DFT results

PET-MAD-S 1.6+D3(BJ) (machine-learned potential) gives Ga4TeS3 [P3m1, No. 156] (-0.75% (0001) biaxial strain) a strain energy of 0.988 meV/atom and a mean in-plane stress (negative in compression) of -0.920 GPa. DFT (PBEsol) predicts that Cd3HgS2Se2 [R3m, No. 160] (remark: without LO-TO splitting) has a maximum zone-center phonon frequency (no LO-TO splitting) of 283 1/cm. r2SCAN+D3(BJ) gives NbV3O10 [Pm] a mass density of 4.164 g/cm³, a mean nearest-neighbour (NN) spacing of 1.735 angstrom, a lattice parameter a of 6.407 angstrom, a b of 3.615 angstrom, a unit cell dimension c of 6.988 angstrom and a conventional unit cell angle β of 91.13 degrees. HISS predicts that La2Rh2Ag [P2/m, No. 10] has a cell volume per atom of 23.9 Å3/atom.